intermetallic YCo (space group I41/amd, no. 141) by DFT-r2SCAN -> highest magnetic moment on any atom 1.43 Bohr magnetons, μ_0M 0.00 T, abs(P(E_F)) 0.00 %, energetic preference for ferromagnetism over the lowest-lying alternative ordering -39 meV per magnetic atom; vs experiment: YCo (amorphous): saturation moment per atom = 0.3 μB (film, 4.2 K)